First-principles data

Formula	Symmetry	Case	Theory	Remark	Result
amorphous HfO2	-	reaction Hf-O + H2 → Hf-H + H-O of one molecule with one Hf-O bond, at one 2.17 Å bond picked as typical, with the attacked Hf bonded to 7 O, and the leaving O to 4 Hf at angles of 101°, 106° and 130° to the bond, in the product	r2SCAN+rVV10	a learned potential made the glass; other bonds change too; the attacked bond doesn't fully break	Hf–O distance (attacked atom to leaving atom) 2.13 Å; distance between the attacked Hf and the attacking H of the molecule 1.92 Å; H···H distance (attacking atom of the molecule to transferred atom) 2.27 Å; d(O_leaving–H_transferred) 0.98 Å
Ir(111) (clean surface)	-	C atom (bonded to O and W; one of 4 alike) of intact adsorbed W(CO)6, θ = 0.98 nm⁻²	RPBE ΔSCF on r2SCAN+rVV10 geometries	its lab check passed, but had no case like this; at best metastable, as a reacted form is lower	C 1s BE (vs. EF, one-point calibration to experiment) 285.78 eV
TiAl2	Cmmm	0.2 at.% Ti excess, a < b	r2SCAN + dilute-defect thermodynamics	this method missed its lab check on diffusion in compounds	Ea^eff (V_Al, a axis, 300 °C), formation + migration 2.53 eV; apparent activation energy of a-axis diffusion by the Al interstitial mechanism at 300 °C, including defect formation and migration 4.30 eV
Si(001)–SiO2 interface model 2	-	O atom (bonded to 2 Si at 1.61 to 1.62 Å with an angle of 124°; 5.0 Å into the amorphous SiO2 from the interface) in a stack	HSE06 ΔSCF	atoms' shifts narrowly missed their lab check; one small model of the interface	O 1s binding energy shift relative to the average inside the amorphous SiO2 -0.04 eV
SiC	P63mc	4H, equibiaxial tensile strain in the (0001) plane, out-of-plane stress relaxed	r2SCAN	-	Si-C bond length (most elongated bond) under a biaxial strain of 0% 1.885 Å; Si-C bond length (most elongated bond) under a biaxial strain of 0.8% 1.897 Å; Si-C bond length (most elongated bond) under a biaxial strain of 2% 1.915 Å; Si-C bond length (most elongated bond) under a biaxial strain of 4% 1.946 Å; Si-C bond length (most elongated bond) under a biaxial strain of 6% 1.978 Å; Si-C bond length (most elongated bond) under a biaxial strain of 8% 2.010 Å
CF2 adsorbed at the bare TiN(111) surface terminated by Ti atoms	-	coverage 1.08 per nm², reacted: split into CF (on Ti) and F (on Ti), 1 C-F bond opened	vdW-DF2	the same calculation in r2SCAN+rVV10 missed its lab check; other products may be lower	reactive adsorption energy relative to the gas-phase molecule (negative = exothermic) -6.43 eV
aqueous conversion of [Ag(C2O4)(H2O)2]⁻ (roughly tetrahedral, singlet, ligand bound by 2 carboxyl O) to [Ag(C2O4)(H2O)]⁻ (trigonal planar, singlet, ligand bound by 2 carboxyl O)	-	balanced by liquid water; ligand, in any protonation state: oxalate	PBE0-D3(BJ)/SMD//B3LYP-D4 with no outer waters	not checked against measurements	standard Gibbs energy difference (products − reactants) at 25 °C -6.2 kJ mol⁻¹
the aqueous cleavage of the Sc-N bond of Sc(OH)2(H2O)-NHSc(OH)2(H2O) (a cluster model of ScN) by H2O2 (keeping its O-O bond)	-	3 further explicit waters, etchant at 1 mol/L, an alternative to the lowest path found, a path on which the metal first binds the new group	ωB97M-V/C-PCM//B3LYP-D4	this method missed its lab check; the metal has fewer neighbors than in many solids, so may react far more easily than its film; the metal may hold too few waters; ωB97M-V's barriers on metals are below measured ones; forms with a further bridge, which can be much lower, were left out	Gibbs energy of activation at 25 °C taken as the largest increase from the reactants or any preceding minimum 73.3 kJ mol⁻¹
adsorbed C6H6 on the Si-terminated (112) surface of tetragonal WSi2	-	simulation cell of 1.66 nm² in the surface plane	RPBE//rev-vdW-DF2	not checked against measurements	average E_ads at 0.6 adsorbates/nm², negative for exothermic adsorption 0.12 eV; average E_ads at 1.2 adsorbates/nm², negative for exothermic adsorption 0.15 eV; average E_ads at 1.8 adsorbates/nm², negative for exothermic adsorption 0.35 eV; average E_ads at 2.4 adsorbates/nm², negative for exothermic adsorption 0.47 eV
a-In–Ga–Zn–O with cation ratio In:Ga:Zn = 5:1:6	-	Zn atom (bonded to 4 O; 3.16 Å from the defect) at an O vacancy holding one H (charge -1; as H on metal; the missing O was bonded to 1 In, 1 Ga and 1 Zn; nearest metals Ga at 1.6 Å, In at 2.2 Å, Zn at 2.9 Å, In at 3.3 Å and In at 3.5 Å)	HSE06 on r2SCAN geometries	such values missed their lab check; a learned potential made the glass; it may ionize in a larger cell; metals trap two of the electrons, and in HSE06 such forms are almost never as stable as charge +1; the sign means little, as η is near 1	C_Q (e²qQ/h) of ⁶⁷Zn 11.0 MHz
W	Im-3m	indium on the tungsten sublattice at the γus configuration for (110) slip by 1/2[1-11]	RPBE on r2SCAN geometries	not checked against measurements	E_seg at the site nearest the fault plane, negative for binding -0.826 eV
methylated a-SiO2 representing SiOCH, with surface densities of 2.8 nm⁻² for Si-CH3 and 1.4 nm⁻² for OH	-	tetrakis(dimethylamido)hafnium adsorbed on a full inhibitor layer of butylphosphonic acid (bound by BuPO3H2 + OH* → PC4H10O3* + H2O; 0.7 per nm²), lateral cell area: 1.45 nm²	HSE06-D3(BJ)//r2SCAN+rVV10	not checked against measurements; one patch of a glass that a learned potential made; the slab may have a lower form	molecular E_ads, negative for exothermic adsorption -0.88 eV
the reaction Al(EtCp)I* → Al(EtCp)* + I* on Al/Ni-terminated NiAl(110)	-	-	rev-vdW-DF2	this method missed its lab check; no saddle was found on the path	energy barrier of the proposed pathway from the adsorbed reactant 0.00 eV
amorphous InGaZnO4 cooled from the melt at 270 K/ps	-	O atom (bonded to 1 In and 2 Ga at 1.93 to 2.08 Å), sample 3, generated by quenching, no defect introduced	r2SCAN	such values missed their lab check; a learned potential made the glass; the sign means little, as η is near 1	¹⁷O quadrupolar coupling constant C_Q -4.11 MHz; EFG tensor asymmetry 0.95
ZrO2, tetragonal, S.G. P42/nmc, 6.25% of cation sites occupied by Ce	-	in-plane cell vectors of the polar phase's (001) plane scaled by -1% biaxial strain, own orientation of lowest energy, one special quasi-random Zr30Ce2O64 cell	r2SCAN	the same calculation in r2SCAN+rVV10 missed its lab check	direction-averaged clamped-strain static permittivity 49.0; static εzz at fixed strain, z along the film normal and the fourfold axis normal to z 66.7; smallest eigenvalue of the static εr tensor at zero strain change 19.2; intermediate principal clamped static permittivity ε^S 60.9; greatest principal value of the static relative permittivity tensor at zero strain change 66.7
O_i defect in amorphous Ga-Zn oxide, cation ratio Ga:Zn = 5:1	-	at a site where it rests at charge 0 as a peroxide ion, with O bonded to Ga at 1.90 Å, Ga at 2.23 Å, Zn at 2.36 Å, and O bonded to Ga at 1.96 Å, Ga at 2.08 Å	HSE06	a learned potential made the glass; not checked against measurements, and a related check on crystals missed; a single hole may be bound too weakly; one site in one model	effective correlation energy U -0.72 eV